{"formula": "molybdenum disulfide (MoS2)", "case": "neutral sulfur-on-molybdenum antisite defect (SMo) in a sheet, with +1.5% equibiaxial in-plane strain applied to a 36-atom cell", "xc": "DFT (PBE)", "ionization potential (IP) [eV]": 5.58}